MoGeSi(100) (I4mm), 9.8 Å thick layer
functional: DFT (PBE)
mean distance to the closest neighbouring atom: 2.604 Å
distance between the top and bottom atomic planes of the slab: 8.338 Å
shortest interatomic distance d_min: 2.533 Å

hcp Lu(0001), 8.2 Å thick layer
functional: DFT (PBE)
mean distance to the closest neighbouring atom: 3.369 Å
distance between the top and bottom atomic planes of the slab: 5.381 Å
shortest interatomic distance d_min: 3.369 Å

NiTe, (10-10) film, ≈10 Å thick, Te → S substitution at the outermost Te sites
functional: DFT (PBEsol)
mean distance to the closest neighbouring atom: 2.508 Å
thickness t measured between outermost atomic centres: 8.184 Å
minimum distance d_min from a substitution site to any atom in the rest of the slab: 2.457 Å

FeNiB2 (Pmc21), (010) surface, 11.7 Å film
functional: DFT (PBEsol)
remark: doubtful
mean distance to the closest neighbouring atom: 1.929 Å
distance between the top and bottom atomic planes of the slab: 10.53 Å
shortest interatomic distance d_min: 1.709 Å